Crystal	Symmetry	Case	Functional	Remark	Result
SnSiO4	P-42_1m, no. 113	-	GW (G₀W₀@HSE06)	-	theoretical band gap 4.99 eV
Zr3Te5Se	R3, no. 146	-	r²SCAN+D3(BJ)	-	energy of formation -1.14 eV per atom
Ga2GeTe	I-42d, no. 122	+1% isotropic strain within the (001) plane	optPBE-vdW	-	theoretical band gap 0.00 eV
BaCaGa4O8	Imm2, no. 44	at 20 gigapascals	DFT-r2SCAN	-	longest distance from Ba to its first shell of neighbours 2.820 Å; change in volume -14.04 %
Ti6CN5	P-3m1	-	mBEEF	-	energy of formation -1.69 eV per atom
Ti2TaCu3	P2/m	-	DFT-PBEsol	-	mean distance from the Cu site to its 12 nearest neighbours 2.704 Å
AuGeAs2	C2/m	at 20 GPa	BLYP	without LO-TO splitting	top optical phonon 235 cm⁻¹
Zr4InB2S	P-6m2	-	DFT-r2SCAN	-	resistivity at 300 K 45.8 μΩ cm
MgScCuZn	F-43m	-	DFT-PBEsol	-	elastic constant C44 68.30 GPa; Poisson's ratio (Hill average) 0.265; longitudinal speed of sound in a polycrystal 5.308 km/s; transverse speed of sound in a polycrystal 3.003 km/s; elastic Debye temperature 391.8 K
CoAl2	Fm-3m, no. 225	using the PtAl2 cell parameters	DFT-PBEsol	without LO-TO splitting	top optical phonon 253 cm⁻¹
LaAu4Sb	F-43m	-	DFT-PBEsol	-	bulk modulus 117 GPa
MgZrIrMn	F-43m, no. 216	-	PET-OMat-S (machine-learned potential)	-	lowest optical phonon at the zone centre (negative if imaginary) 112.1 cm⁻¹
TiMo2TaSi4	Pmm2, no. 25	-	PET-OMAD-S (machine-learned potential)	-	volume 14.6 Å³ per atom
ZrRu2Si2	I4/mmm, no. 139	using the ZrNi2Si2 cell parameters	DFT (LDA)	-	density of states within about 0.2 eV of the Fermi level 0.649 states/eV per atom
SnBrI3	P2_1, no. 4	at 1 gigapascals	PET-OMAD-S+D3(BJ) (machine-learned potential)	-	lowest optical phonon at the zone centre (negative if imaginary) 16.28 cm⁻¹
SnGe3	R-3m	-	DFT (LDA)	without LO-TO splitting	top optical phonon 280 cm⁻¹
CsCaScF6	P-6	-	DFT-r2SCAN	without LO-TO splitting	top optical phonon 448 cm⁻¹
Mo3In	P4/mmm, no. 123	-	DFT-HSE06	-	density of states within about 0.2 eV of the Fermi level 0.437 states/eV per atom; mean Fermi velocity 4.517 10⁵ m/s
RbKCd2As2	P4mm	-	rSCAN	-	theoretical band gap 0.53 eV
PbGeS2	Amm2, no. 38	-	r²SCAN+rVV10	-	lowest optical phonon at the zone centre (negative if imaginary) -173.6 cm⁻¹
RuMn	R-3m, no. 166	-	DFT-r2SCAN	not the ground state; doubtful	lowest optical phonon at the zone centre (negative if imaginary) -93.31 cm⁻¹
Sr2IrPtN2	Pmmm, no. 47	-	optB88-vdW	doubtful: it includes the strain energy of another functional's geometry	energy of formation -0.82 eV per atom
YSc3S8	P1, no. 1	-	DFT-r2SCAN	-	theoretical smallest direct gap 2.000 eV
LuTaS4	C2/c, no. 15	+0.5% strain applied along the [001] axis	HSE12+SOC	without LO-TO splitting	top optical phonon 449 cm⁻¹